Computed values

Crystal  Symmetry  System  Method  Remark  Result
O$_{12}$Sc$_6$W  #148  Sc$_{\mathrm{i}}$  r2SCAN with HSE06 band edges  further charges may be stable  (+3/+2) thermodynamic transition level below the conduction band edge 0.91 eV; (+2/+1) thermodynamic transition level below the conduction band edge 0.75 eV
P3121 BiPO4(10-10) on I-4 BPO4(100)  -  -  r2SCAN+rVV10 with HSE06 band edges  -  VBO (BiPO$_4$ − BPO$_4$) 1.86 eV; CBO (BiPO$_4$ − BPO$_4$) -2.87 eV